HfTe5 [Cmcm] was studied in r2SCAN+rVV10, where its density equals 6.72 g/cm³, its energy above competing phases equals -13 meV/atom, its cohesive energy equals 3.70 eV/atom and its states at Fermi level equals 0.04 per eV per atom. Measurements on it find a density of 6.806 g/cm³ (298 K, pycnometry).

Mn4FeGa [C2/m] was studied in r²SCAN, where its density equals 7.17 g/cm³, its energy above competing phases equals 4 meV/atom, its cohesive energy equals 3.51 eV/atom and its states at Fermi level equals 0.40 per eV per atom.

WRu4Ga3 [R-3m] was studied in r²SCAN, where its density equals 11.95 g/cm³, its energy above competing phases equals -69 meV/atom, its cohesive energy equals 5.55 eV/atom and its states at Fermi level equals 0.306 per eV per atom.

Ba2CaCoV2F14 [C2/c] was studied in r2SCAN+U, where its density equals 4.51 g/cm³ and its energy above competing phases equals 0 meV/atom.

Rh6Zn5Ga [C2/m] was studied in r²SCAN, where its density equals 10.54 g/cm³, its energy above competing phases equals -1 meV/atom, its cohesive energy equals 4.09 eV/atom and its states at Fermi level equals 0.40 per eV per atom.

Al2BiSb [P-4m2] was studied in r2SCAN+rVV10, where its density equals 5.24 g/cm³, its energy above competing phases equals 17 meV/atom and its cohesive energy equals 3.31 eV/atom.

CdIn2Se4 [I-42m] was studied in r2SCAN+rVV10, where its density equals 5.50 g/cm³, its energy above competing phases equals -23 meV/atom and its cohesive energy equals 3.20 eV/atom. As measured, CdIn2Se4 (P-42m) has a density of 5.54 g/cm³ (direct experimental density, not x-ray).

Within r2SCAN+rVV10, Ni3CuBe2 [P4/mmm] is found to have a density of 7.65 g/cm³, an energy above competing phases of 10 meV/atom, a cohesive energy of 4.73 eV/atom and a states at Fermi level of 0.32 per eV per atom.

Within r²SCAN, Ga3Se4 [Fd-3m] is found to have a density of 5.52 g/cm³, an energy above competing phases of 200 meV/atom, a cohesive energy of 3.16 eV/atom and a states at Fermi level of 0.25 per eV per atom.

Within r²SCAN, In3Sb5O12 [I-43m] is found to have a density of 6.42 g/cm³, an energy above competing phases of 6 meV/atom and a cohesive energy of 4.27 eV/atom.

MnTa3Se8 [Imm2] was studied in r2SCAN+rVV10, where its density equals 7.82 g/cm³, its energy above competing phases equals 47 meV/atom, its cohesive energy equals 5.01 eV/atom and its states at Fermi level equals 0.36 per eV per atom.

Within r²SCAN, Co2B [I4/mcm] is found to have a density of 8.29 g/cm³, an energy above competing phases of 9 meV/atom, a cohesive energy of 5.40 eV/atom and a states at Fermi level of 0.41 per eV per atom. In experiments on it, the density is 8100 kg/m³.